DFT results

formula & space group & case & experiment & method & remark & result \\
\hline
orthorhombic indium bismuth oxide (InBiO$_4$) & Cmmm & (100) face, 10.2-Å-thick slab & - & DFT-LDA & - & work function φ 7.47 eV \\
Al8As7Sb & Pmm2 & Hg substituting for Al (site 6 of 6), 1 in 16 & - & PET-OMat-S (machine-learned potential) & - & substitution energy 1.50 eV \\
ScGa5Al2N8 & Cm & neutral N vacancy (site 1 of 8), 32-atom cell & - & DFT-LDA & doubtful: the moment doesn't fit the electron count, so bands are partly filled on this k-mesh & total spin moment m$_s$ of the cell 0.835 μ_B; maximum site-projected spin moment 0.248 μ_B \\
tetragonal Ti$_4$CrGa$_3$ intermetallic & I4/mmm & vanadium atom occupying a titanium lattice site, 1 in every 16 substituted & - & DFT (PBEsol) & - & substitution energy 0.68 eV \\
tetragonal LuAg$_4$ intermetallic & I4/m & (101) face, 10.5-Å-thick slab & - & BEEF-vdW & doubtful: it includes the strain energy of another functional's geometry & surface formation energy 1.14 J m-2 \\
Ca6VO8 & Fm-3m & - & - & DFT (PBEsol) & - & spin polarization near the Fermi level 98.74 %; maximum site-projected spin moment 0.834 μ_B \\
monoclinic lead tin sulfide (PbSnS$_2$) & C2/m & (010) face, 16.4-Å-thick slab & - & DFT (PBEsol) & doubtful: the cells may differ in a second way, such as a distortion that only some of them made, so their differences needn't come from the stated change & surface formation energy 0.36 J m-2 \\
hexagonal Y$_3$RhGa$_3$Sn$_2$ intermetallic & P$\bar{6}$2m & (10$\bar{1}$0) face, 18.6-Å-thick slab & - & DFT (PBEsol) & - & work function φ 3.52 eV \\
tetragonal sodium thallium oxide (NaTlO$_2$) & I4$_1$/amd & (101) face, 8.5-Å-thick slab & - & SevenNet-l3i5+D3(BJ) (machine-learned potential) & - & surface formation energy 0.78 J m-2 \\
Sr2SnI6 & C2/m & sheet, 1 layer & - & HSE06+D3 & - & average distance from each atom to its closest neighbor 3.240 angstrom; height difference Δz between the highest and lowest atoms 3.629 angstrom; lattice parameter a 4.701 angstrom; lattice parameter b 24.51 angstrom \\
orthorhombic Hf$_2$Pd$_2$Au intermetallic & Cmcm & (110) face, 9.3-Å-thick slab & - & r2SCAN meta-GGA & - & DOS near E$_F$ (about ±0.2 eV) 0.565 states/eV per atom \\
trigonal vanadium molybdenum carbide (VMoC) & P3m1 & (11$\bar{2}$0) face, 5.9-Å-thick slab & bulk VMoC (hexagonal): band gap = 0 eV (a metal, no gap) & optB88-vdW & - & calculated bandgap energy 0.00 eV \\
HgSnAs2 & I-42d & neutral Hg-on-As antisite, 32-atom cell & - & HSE06 hybrid DFT & - & calculated gap between the highest occupied and lowest unoccupied levels 0.000 eV \\
SrNiAl2 & R-3m & (11-20) surface, 8.3 Å film & - & HSE06 hybrid DFT & - & DOS near E$_F$ (about ±0.2 eV) 0.491 states/eV per atom \\
Pd5CuGa6 & Cmmm & (010) surface, 6.5 Å film & - & r2SCAN meta-GGA & doubtful & DOS near E$_F$ (about ±0.2 eV) 0.406 states/eV per atom \\
tetragonal iron cobalt boride (Fe$_2$CoB$_2$) & P4/mbm & (101) face, 7.6-Å-thick slab & - & HSE06 hybrid DFT & - & magnetic moment per atom 1.39 Bohr magnetons per atom \\
rhombohedral scandium zirconium nitride (Sc$_3$Zr$_5$N$_8$) & R$\bar{3}$m & carbon atom occupying a nitrogen lattice site (next to 3 Sc and 3 Zr), 1 in every 16 substituted & - & r2SCAN meta-GGA & - & lattice parameter a 6.448 angstrom; unit-cell edge length c 15.82 angstrom; ⟨d$_{NN}$⟩ (dopant site, 6-fold coordination) 2.276 angstrom; per-atom volume change ΔV/V$_0$ 0.609 % \\
rhombohedral cesium potassium zinc antimonide (Cs$_2$K$_2$ZnSb$_2$) & R$\bar{3}$m & neutral antisite antimony on the zinc sublattice, 28-atom cell, μ$_i$ = μ$_i$(pure element) & - & HSE06 hybrid DFT & doubtful: it includes the strain energy of another functional's geometry & ΔE$_f$ 0.55 eV \\
BaWO4 & C2/c & Si substituting for O, 1 in 16 & - & DFT-LDA & doubtful: the cells may differ in a second way, such as a distortion that only some of them made, so their differences needn't come from the stated change & total spin moment m$_s$ of the cell 2.001 μ_B; maximum site-projected spin moment 0.390 μ_B \\
Hg3ZnSeTe3 & Pmm2 & - & - & PBEsol+D3(BJ) & - & calculated bandgap energy 0.00 eV \\
CsRbBr2F12 & R-3m & - & - & HSE06 hybrid DFT & doubtful & electron effective mass 2.99 mₑ \\
Zr3Ir2RhAl3 & P31m & neutral Al-on-Ir antisite, 27-atom cell, from the pure elements & - & TM & doubtful: it includes the strain energy of another functional's geometry & ΔE$_f$ 1.05 eV \\
LaSnO & P4/nmm & (100) surface, 8.1 Å film & - & HSEsol & - & work function φ 1.97 eV \\
(110)-oriented orthorhombic CuGe$_3$As$_4$ surface & Pmn2$_1$ & 10.4-Å-thick slab & - & DFT-LDA & doubtful: the gap is so narrow that the bands may be crossed or inverted & calculated minimum direct band gap 0.249 eV \\